DFT results

TASK on r2SCAN geometries gives SiGe (F-43m) with N on 3.12% of the Ge sites (7.3×10²⁰ cm⁻³) (ordered alloy, periodic array of neutral dopants, at the undoped r2SCAN lattice, site symmetry 3m, no spin-orbit coupling) (remark: not checked against measurements) a calculated mean energy of the in-gap dopant band (minority spin, VBM = 0) of 1.04 eV, a calculated lowest energy of the in-gap impurity band in the minority-spin channel with respect to the valence band edge of 0.62 eV, a calculated in-gap IB maximum, E_max − Ev (minority spin) of 1.21 eV, a minority-spin (↓) in-gap IB filling of 0.0 %, a dopant (N) contribution to the spin-minority defect band in the gap of 10 % and a proportion of the impurity-induced minority-spin gap states on the nitrogen atom's nearest neighbours of 31 %. DFT (r2SCAN) predicts that 3C-SiC (F-43m) with N on 6.25% of the Si sites (3.0×10²¹ cm⁻³) (periodic array of neutral dopants, at the undoped r2SCAN lattice, site symmetry 3m, no spin-orbit coupling) (remark: not checked against measurements; the valence band edge is ill-defined) has a calculated mean energy of the in-gap dopant band (minority spin, VBM = 0) of 0.31 eV, a calculated lowest energy of the in-gap impurity band in the minority-spin channel with respect to the valence band edge of -0.12 eV, a calculated in-gap IB maximum, E_max − Ev (minority spin) of 0.75 eV, a minority-spin (↓) in-gap IB filling of 100 %, a dopant (N) contribution to the spin-minority defect band in the gap of 25 % and a proportion of the impurity-induced minority-spin gap states on the nitrogen atom's nearest neighbours of 27 %. TASK on r2SCAN geometries predicts that P42/mnm SnO₂ with [Bi_Sn] = 1.1×10²¹ cm⁻³ (4.17% of Sn sites) (without spin-orbit coupling, periodic arrangement of neutral dopant atoms, undoped bulk r2SCAN cell dimensions) (remark: not checked against measurements; its carriers are neither clearly free nor bound) has a calculated mean energy of the in-gap dopant band (minority spin, VBM = 0) of 2.17 eV, a calculated lowest energy of the in-gap impurity band in the minority-spin channel with respect to the valence band edge of 1.81 eV, a calculated in-gap IB maximum, E_max − Ev (minority spin) of 2.27 eV, a minority-spin (↓) in-gap IB filling of 0.0 %, a dopant (Bi) contribution to the spin-minority defect band in the gap of 32 % and a proportion of the impurity-induced minority-spin gap states on the bismuth atom's nearest neighbours of 47 %. HSE06 on r2SCAN geometries predicts that B-doped 3C-SiC (F-43m) with 3.12% of the C sites substituted (1.5×10²¹ cm⁻³) (without spin-orbit coupling, periodic arrangement of neutral dopant atoms, undoped bulk r2SCAN cell dimensions) (remark: not checked against measurements; its carriers are neither clearly free nor bound; the valence band edge is ill-defined) has a calculated mean energy of the in-gap dopant band (minority spin, VBM = 0) of 0.33 eV, a calculated lowest energy of the in-gap impurity band in the minority-spin channel with respect to the valence band edge of 0.03 eV, a calculated in-gap IB maximum, E_max − Ev (minority spin) of 0.47 eV, a minority-spin (↓) in-gap IB filling of 50 %, a dopant (B) contribution to the spin-minority defect band in the gap of 18 % and a proportion of the impurity-induced minority-spin gap states on the boron atom's nearest neighbours of 18 %. LAK on r2SCAN geometries gives GaN (P63mc) with Si on 2.08% of the N sites (9.2×10²⁰ cm⁻³) (periodic array of neutral dopants, at the undoped r2SCAN lattice, no spin-orbit coupling) (remark: not checked against measurements; the valence band edge is ill-defined) a calculated mean energy of the in-gap dopant band (minority spin, VBM = 0) of 0.90 eV, a calculated lowest energy of the in-gap impurity band in the minority-spin channel with respect to the valence band edge of 0.67 eV, a calculated in-gap IB maximum, E_max − Ev (minority spin) of 1.06 eV, a minority-spin (↓) in-gap IB filling of 67 %, a dopant (Si) contribution to the spin-minority defect band in the gap of 23 % and a proportion of the impurity-induced minority-spin gap states on the silicon atom's nearest neighbours of 27 %. LAK on r2SCAN+rVV10 geometries predicts that 2H-WSe2 (P63/mmc) with N on 2.08% of the Se sites (6.7×10²⁰ cm⁻³) (bulk layered crystal, periodic array of neutral dopants, at the undoped r2SCAN+rVV10 lattice, no spin-orbit coupling) (remark: not checked against measurements; its carriers are neither clearly free nor bound; the valence band edge is ill-defined) has a calculated mean energy of the in-gap dopant band (minority spin, VBM = 0) of 0.12 eV, a calculated lowest energy of the in-gap impurity band in the minority-spin channel with respect to the valence band edge of 0.00 eV, a calculated in-gap IB maximum, E_max − Ev (minority spin) of 0.28 eV, a minority-spin (↓) in-gap IB filling of 13 %, a dopant (N) contribution to the spin-minority defect band in the gap of 12 % and a proportion of the impurity-induced minority-spin gap states on the nitrogen atom's nearest neighbours of 16 %. HSE06 on r2SCAN geometries gives Al-doped 3C-SiC (F-43m) with 6.25% of the C sites substituted (3.0×10²¹ cm⁻³) (without spin-orbit coupling, periodic arrangement of neutral dopant atoms, undoped bulk r2SCAN cell dimensions) (remark: not checked against measurements; the valence band edge is ill-defined) a calculated mean energy of the in-gap dopant band (minority spin, VBM = 0) of 1.45 eV, a calculated lowest energy of the in-gap impurity band in the minority-spin channel with respect to the valence band edge of 1.00 eV, a calculated in-gap IB maximum, E_max − Ev (minority spin) of 1.96 eV, a minority-spin (↓) in-gap IB filling of 67 %, a dopant (Al) contribution to the spin-minority defect band in the gap of 21 % and a proportion of the impurity-induced minority-spin gap states on the aluminum atom's nearest neighbours of 32 %. DFT (r2SCAN) gives 3C-SiC (space group F-43m) with 1.56% of the Si atoms replaced by N (7.6×10²⁰ cm⁻³) (ordered neutral dopants, r2SCAN lattice parameters of the pristine host, site symmetry 3m, spin-orbit coupling neglected) (remark: not checked against measurements) a calculated mean energy of the in-gap dopant band (minority spin, VBM = 0) of 0.38 eV, a calculated lowest energy of the in-gap impurity band in the minority-spin channel with respect to the valence band edge of 0.18 eV, a calculated in-gap IB maximum, E_max − Ev (minority spin) of 0.54 eV, a minority-spin (↓) in-gap IB filling of 100 %, a dopant (N) contribution to the spin-minority defect band in the gap of 22 % and a proportion of the impurity-induced minority-spin gap states on the nitrogen atom's nearest neighbours of 24 %. HSE06 on r2SCAN geometries predicts that 4H-SiC (P63mc) with B on 6.25% of the C sites (3.0×10²¹ cm⁻³) (periodic array of neutral dopants, site beside 4 Si (quasi-cubic), at the undoped r2SCAN lattice, site symmetry 3m, no spin-orbit coupling) (remark: not checked against measurements; another form is close in energy, and other methods may prefer it; its carriers are neither clearly free nor bound; the valence band edge is ill-defined) has a calculated mean energy of the in-gap dopant band (minority spin, VBM = 0) of 0.65 eV, a calculated lowest energy of the in-gap impurity band in the minority-spin channel with respect to the valence band edge of -0.31 eV, a calculated in-gap IB maximum, E_max − Ev (minority spin) of 1.33 eV, a minority-spin (↓) in-gap IB filling of 22 %, a dopant (B) contribution to the spin-minority defect band in the gap of 28 % and a proportion of the impurity-induced minority-spin gap states on the boron atom's nearest neighbours of 29 %. HSE06 on r2SCAN geometries predicts that SiGe:N (F-43m, [N] = 1.5×10²¹ cm⁻³, 6.25% of the Si sublattice) (ordered-alloy model without spin-orbit coupling, periodic arrangement of neutral dopant atoms, undoped bulk r2SCAN cell dimensions) (remark: not checked against measurements; its carriers are neither clearly free nor bound) has a calculated mean energy of the in-gap dopant band (minority spin, VBM = 0) of 0.86 eV, a calculated lowest energy of the in-gap impurity band in the minority-spin channel with respect to the valence band edge of 0.29 eV, a calculated in-gap IB maximum, E_max − Ev (minority spin) of 1.07 eV, a minority-spin (↓) in-gap IB filling of 26 %, a dopant (N) contribution to the spin-minority defect band in the gap of 12 % and a proportion of the impurity-induced minority-spin gap states on the nitrogen atom's nearest neighbours of 35 %.